Simulation summary

Mg6CdO7 (Immm, No. 71), in the unit cell of Mg6ZnO7 by DFT (r2SCAN) → average nearest-neighbor distance ⟨dNN⟩ 2.054 Å, mean distance d_avg of the 6 nearest atoms from the Cd site 2.219 Å
B3PAsSb (P3m1, No. 156), under uniaxial strain of +1.6% in the [0001] direction by sX-LDA → calculated bandgap energy 0.67 eV